orthorhombic TiSi2 (space group #70), randomly distributed Cl_Si substitutional defects, 6.2 per 100 lattice sites, or 9% of the Si sites / PBEsol / D_calc 4.16 g/cm³ / volumetric strain with respect to the ideal crystal with an equal number of sites (error bar of at least 0.5 percentage points) 1.7 %
Ga interstitial at the a-SiO2/a-InGaZnO4 interface, structural model 2, 0.5 Å into the amorphous InGaZnO4 from interface 2, bonded to 5 O at charge +3, bonded to 1 In + 3 O at charge +1 / r²SCAN (remark: one site in one model; shallow levels aren't counted; includes a wider rearrangement of the stack; the defect moves or rebonds away from this site; its depth differs with its charge) / stable charge q between the valence and conduction band edges of a-InGaZnO4 3 e
a-InGaZnO (In:Ga:Zn = 2:1:3), In atom (bonded to 5 O at 2.02 to 2.31 Å), defect-free, quenched sample 7 / LAK on r2SCAN geometries (remark: such values missed their lab check, which had only other elements; a learned potential made the glass) / ¹¹⁵In C_Q -300 MHz
gaseous ZrCl4(C2H4), name: tetrachloro(ethylene)zirconium / binary-encounter-Bethe (BEB) theory on G0W0 levels//ωB97X-D3(BJ) (remark: not checked against measurements) / 100 eV total electron ionisation (EI) cross-section 22.2 Å² / 200 eV total electron ionisation (EI) cross-section 17.2 Å² / 500 eV total electron ionisation (EI) cross-section 9.91 Å² / 1000 eV total electron ionisation (EI) cross-section 5.96 Å²
amorphous In-Ga oxide (In:Ga = 2:1), O atom (bonded to 3 In and 1 Ga at 1.94 to 2.27 Å), defect-free, quenched sample 3 / LAK on r2SCAN geometries (remark: such values missed their lab check; a learned potential made the glass; the sign means little, as η is near 1) / ¹⁷O QCC (C_Q) 1.90 MHz
H interstitial near the interface of pseudomorphic Al0.25Ga0.75As with GaAs(001), 5.6 Å into the Al0.25Ga0.75As from interface 1, bonded to 1 As + 1 Ga at charge +1, bonded to 1 Al at charge -1 / TASK (remark: one site in one model; its depth differs with its charge; the same calculation in HSE06 missed its lab check) / +1/-1 CTL relative to the GaAs VBM 0.61 eV
isolated Zr adatom at a close-packed step edge of Ni(100) / transition-state theory on r2SCAN+rVV10 with RPBE's prefactor (remark: this method missed its lab check on barriers; the adatom is metastable, as it's lower once it enters or rearranges the surface; the prefactor is assumed, and may be tenfold off) / per-path rate constant for interlayer exchange down the step at 25 °C 940 s⁻¹ / per-path rate constant for interlayer exchange down the step at 100 °C 71000 s⁻¹ / per-path rate constant for interlayer exchange down the step at 250 °C 9.9e+06 s⁻¹ / per-path rate constant for interlayer exchange down the step at 400 °C 1.5e+08 s⁻¹
a-InGaZnO (In:Ga:Zn = 4:1:1), In atom (bonded to 6 O; to 5 O without the defect; 3.90 Å from the defect) at an O vacancy with one H 2.5 Å away (charge -1; as H on metal; the missing O was bonded to 4 In; the metals nearest to the vacant site are In at 1.9 Å, In at 2.0 Å, In at 2.0 Å, In at 2.4 Å and In at 3.7 Å) / r²SCAN (remark: not checked against measurements; a learned potential made the glass; the structure isn't a minimum in HSE06; it may ionize in a larger cell; metals trap two of the electrons, and in HSE06 such forms are almost never as stable as charge +1; includes a lasting rearrangement of the glass; without the cell's charged background, about 0.2 eV higher per unit of positive charge; with the core hole its sign may differ) / In 1s XPS binding energy shift (initial-state approximation) referenced to the mean of all In sites in the defect-free film -0.09 eV / initial-state In 1s core-level binding energy shift relative to the same atom in the defect-free structure -0.22 eV
F/Rh(111) with 24.1 F atoms nm⁻² adsorbed on the originally clean surface, reaction 1/2 F2(g) → F(surface), 0.75 nm² cell / rev-vdW-DF2//r2SCAN+rVV10 (remark: r2SCAN+rVV10 missed its lab check; a rebuilt layer, which a real surface needn't reach; r2SCAN+rVV10's magnetism here may be an artefact) / average reaction energy from zero to this coverage -2.10 eV / avg. reaction energy, initial coverage 16.1 nm⁻², final coverage as stated -1.93 eV
indium gallium oxide (amorphous, 1 In per 1 Ga), O atom (bonded to 1 In and 2 Ga; 2.67 Å from the defect) at interstitial H (charge -1; as H on metal; nearest metals In at 1.8 Å, Ga at 2.9 Å, Ga at 3.0 Å, Ga at 3.2 Å and Ga at 3.3 Å) / r²SCAN (remark: such values missed their lab check; a learned potential made the glass; usually not the lowest form at this charge) / ¹⁷O QCC (C_Q) 6.63 MHz / quadrupole asymmetry parameter η 0.48
antipolar orthorhombic (Pbca) ZrO2 with Ba on 6.25% of the cation sites and Mo on 6.25% of the cation sites, stress-free, one quasi-random Zr28Ba2Mo2O64 cell / r2SCAN+rVV10 / volume per cation site 34.45 Å3
interstitial H near the SiO2/Si0.75Ge0.25(110) interface, with the Si0.75Ge0.25 strained to Si, 0.3 Å into the Si0.75Ge0.25 from interface 1, bonded to 2 Si at charge +1, bonded to 1 Si at charge -1 / HSE06 (remark: one site in one model; shallow levels aren't counted) / lowest-energy charge state with the Fermi level at the Si0.75Ge0.25 valence band edge 1 e / stable charge state at the CBM of Si0.75Ge0.25 -1 e
solution-phase equilibrium [Mn(C2HO4)(H2O)4]⁺ ⇄ [Mn(C2O4)(H2O)4] + H⁺ (solvent: water), ligand, in any protonation state: oxalate / ωB97M-V/C-PCM//B3LYP-D4 with no outer waters and a literature proton hydration energy (remark: the same calculation in ωB97M-V/SMD missed its lab check) / pKa value at 25 °C 0.0
m-HfO2(-111) fluorinated to 18.3 F per nm², reaction Hf* + 4 F* + Hhfac(g) → Hf vacancy + HfF3(hfac)(g) + HF(g) at a top Hf atom (originally bonded to 6 F; already out on the surface, 6.3 Å from its lattice site), in a rebuilt form of the surface, 1.31 nm² cell / rev-vdW-DF2//r2SCAN+rVV10 (remark: r2SCAN+rVV10 missed its lab check on which materials etch; the surface has many rebuilt forms, and lower ones may exist; the surface is metastable, as it has a lower form) / energy of the overall reaction per atom removed 2.00 eV
a-InGaZnO (In:Ga:Zn = 1:1:4), O atom (bonded to 1 Ga and 3 Zn; 3.88 Å from the defect) at interstitial H (charge -1; as a hydroxyl; nearest metals Zn at 2.5 Å, Zn at 2.5 Å, Zn at 2.5 Å, Zn at 2.8 Å and Ga at 3.2 Å) / r²SCAN (remark: not checked against measurements; a learned potential made the glass; it may ionize in a larger cell; metals trap two of the electrons, and in HSE06 such forms are almost never as stable as charge +1; without the cell's charged background, about 0.2 eV higher per unit of positive charge; with the core hole its sign may differ) / O 1s XPS binding energy shift (initial-state approximation) referenced to the mean of all O sites in the defect-free film -0.38 eV / initial-state O 1s core-level binding energy shift relative to the same atom in the defect-free structure 0.00 eV
gaseous Nb(O)H3, name: trihydridooxoniobium / G0W0@ωB97X-D3(BJ)//ωB97X-D3(BJ) (remark: not checked against measurements) / binding energy of the occupied level numbered 1 from the HOMO, degenerate sets counted once 11.7 eV / binding energy of the occupied level numbered 2 from the HOMO, degenerate sets counted once 12.2 eV / binding energy of the occupied level numbered 3 from the HOMO, degenerate sets counted once 13.4 eV / binding energy of the occupied level numbered 4 from the HOMO, degenerate sets counted once 13.5 eV / binding energy of the occupied level numbered 5 from the HOMO, degenerate sets counted once 27.9 eV